DFT results

P moving between two O atoms bonded to the same Si⁴⁺ at the Si(111)/SiO2 interface (model A, around site 36, with Si–O–Si angles of 159° and 132°) | r2SCAN (VASP, on a learned potential's structure) | reaction energy of the hop 0.791 eV | migration barrier 2.33 eV
interfacial Si hop in Si(110)/SiO2 (model D, route Si³⁺-O-Si⁴⁺, across #7, Si-O-Si = 127°, strain ε = -3.0%) | PET-MAD (a learned potential) | reaction energy of the hop 0.126 eV | migration barrier 0.435 eV